Relaxed structures from a DFT study of Sc on Hf's site next to Zr on Hf's site in HfO2 (P21/c)

They can include metastable forms, forms that only their symmetry keeps from distorting, and reference structures, such as a clean host or a free molecule. Many lattices were held, and may come from another functional. Learned potentials proposed many of the starting structures, and made any amorphous part.

A supercell with the defect (46 Hf, 96 O, 1 Sc and 1 Zr atoms, charge +1, net moment 2 μB), relaxed in HSE06:
144
Lattice="-4.2489 10.3633 -5.2169 4.2489 10.3633 5.2169 11.0918 -5.1816 -5.2374" pbc="T T T"
Sc 7.548 5.348 -8.906
O 6.101 6.525 -7.929
O 6.616 3.831 -7.717
O 6.648 9.044 -7.738
O 8.549 6.157 -7.178
O 8.5 11.24 -7.069
O 8.484 0.879 -7.045
O 3.354 6.04 -7.032
Hf 5.09 10.147 -6.756
Hf 5.069 4.963 -6.745
Hf 7.287 2.373 -6.324
Zr 7.311 7.548 -6.338
Hf 2.218 7.559 -6.324
O 9.008 3.512 -6.105
O 9.024 -1.713 -6.032
O 3.897 3.461 -6.005
O 3.917 8.642 -6.032
O -1.215 8.685 -5.953
O 9.014 8.681 -5.998
O 10.855 1.257 -5.361
O 10.863 -3.886 -5.35
O 5.741 1.257 -5.34
O 0.633 6.443 -5.339
O 5.739 6.426 -5.324
O 10.865 6.446 -5.346
O 0.644 11.627 -5.332
O 5.736 11.624 -5.349
O 10.868 11.605 -5.344
O 6.217 3.917 -5.11
O 1.122 9.105 -5.113
O 6.207 9.113 -5.106
O 8.062 1.728 -4.454
O 8.086 6.846 -4.472
O -2.023 11.875 -4.483
O 8.052 12.053 -4.451
O 2.939 6.895 -4.43
O 2.942 12.083 -4.426
Hf 9.774 2.807 -4.159
Hf -0.385 7.898 -4.173
Hf 9.745 13.161 -4.155
Hf 9.755 -2.381 -4.145
Hf 4.656 2.795 -4.138
Hf 4.663 7.981 -4.14
Hf 9.761 7.994 -4.146
Hf -0.359 13.209 -4.132
Hf 4.661 13.171 -4.145
Hf 6.886 0.221 -3.711
Hf 11.992 0.209 -3.711
Hf 1.79 5.384 -3.696
Hf 6.874 5.391 -3.704
Hf 11.999 5.397 -3.695
Hf 1.786 10.576 -3.695
Hf 6.869 10.575 -3.701
Hf 11.983 10.573 -3.705
Hf 6.871 15.757 -3.709
O 8.59 -0.867 -3.424
O 3.477 4.289 -3.391
O 8.591 4.295 -3.431
O -1.733 9.39 -3.381
O 3.475 9.477 -3.408
O 8.571 9.463 -3.396
O 3.478 14.675 -3.407
O 8.577 14.662 -3.419
O 10.43 1.34 -2.753
O 5.315 1.327 -2.728
O 0.219 6.495 -2.727
O 5.309 6.508 -2.724
O 10.431 6.516 -2.739
O 0.208 11.695 -2.729
O 5.306 11.69 -2.731
O 10.42 11.691 -2.738
O 5.311 16.882 -2.732
O 5.792 -1.331 -2.506
O 0.671 3.845 -2.503
O 5.787 3.843 -2.495
O 10.899 3.846 -2.52
O 0.62 9.036 -2.521
O 5.782 9.022 -2.495
O 10.901 9.034 -2.511
O 0.688 14.217 -2.498
O 5.786 14.203 -2.505
O 7.629 0.88 -1.831
O 2.514 6.056 -1.816
O 7.632 6.071 -1.835
O 12.737 6.059 -1.823
O 2.506 11.23 -1.81
O 7.621 11.244 -1.823
O 2.519 16.448 -1.803
O 2.509 0.894 -1.737
Hf 4.239 -0.212 -1.519
Hf -0.909 4.968 -1.526
Hf 4.222 4.964 -1.523
Hf 9.339 4.969 -1.546
Hf 4.226 10.144 -1.526
Hf 9.329 10.145 -1.536
Hf -0.873 10.205 -1.497
Hf -0.891 15.323 -1.518
Hf 4.228 15.327 -1.543
Hf 1.283 2.41 -1.119
Hf 6.466 2.374 -1.102
Hf 11.553 2.37 -1.107
Hf 1.332 7.555 -1.086
Hf 6.448 7.555 -1.09
Hf 11.554 7.557 -1.097
Hf 1.347 12.742 -1.074
Hf 6.443 12.732 -1.085
Hf 1.316 17.939 -1.061
O 3.032 3.468 -0.758
O 8.16 3.474 -0.807
O 13.244 3.469 -0.818
O 3.035 8.651 -0.795
O 8.147 8.664 -0.785
O 3.049 13.832 -0.804
O 4.885 6.441 -0.113
O 9.986 6.441 -0.13
O 4.877 11.618 -0.115
O 0.262 3.91 0.117
O 5.373 3.938 0.116
O 10.468 3.925 0.097
O 0.235 9.114 0.107
O 5.35 9.112 0.121
O 10.469 9.11 0.101
O 0.247 14.28 0.117
O 5.356 14.294 0.107
O 0.187 19.443 0.093
O 2.083 6.878 0.783
O 7.197 6.906 0.791
O 12.291 6.9 0.785
O 2.082 12.079 0.799
O 7.183 12.068 0.814
O 2.087 17.275 0.822
Hf 3.787 7.987 1.085
Hf 8.909 7.998 1.078
Hf 3.792 13.172 1.073
Hf 6.031 5.43 1.535
Hf 6.003 10.567 1.533
O 2.582 4.212 1.83
O 2.616 9.484 1.824
O 7.712 9.484 1.845
O 2.616 14.677 1.806
O 4.443 6.517 2.498
O 4.458 11.704 2.497
O 4.928 9.035 2.73
Hf 3.356 10.143 3.712
